Simulation summary

| Compound | Symmetry | Theory | Result |
|---|---|---|---|
| CsSbO₂ | C2/c, #15 | DFT-r2SCAN | electronic contribution to the dielectric constant 3.38; ionic contribution to the dielectric constant 5.91; refractive index 1.84; double refraction 0.233; normal-incidence reflectivity from ε∞ 0.087; electronic dipole polarizability 10.2 Å³ per formula unit |
| Cd₃HgTe₄ | I4̄2m, #121 | r2SCAN and r2SCAN+rVV10 | electronic contribution to the dielectric constant 8.69; ionic contribution to the dielectric constant 4.23; refractive index 2.95; double refraction 0.003; normal-incidence reflectivity from ε∞ 0.244; electronic dipole polarizability 47.6 Å³ per formula unit |
| triple perovskite Ta₂NiSr₃O₉ | - | r2SCAN+U and HSE06 | electronic contribution to the dielectric constant 4.11; ionic contribution to the dielectric constant 32.8; refractive index 2.03; double refraction 0.013; normal-incidence reflectivity from ε∞ 0.115; electronic dipole polarizability 23.3 Å³ per formula unit |
| ZrSnO4 | I-4m2 | DFT-HSE06 | electronic contribution to the dielectric constant 3.72; refractive index 1.93; double refraction 0.011; normal-incidence reflectivity from ε∞ 0.101; electronic dipole polarizability 9.59 Å³ per formula unit |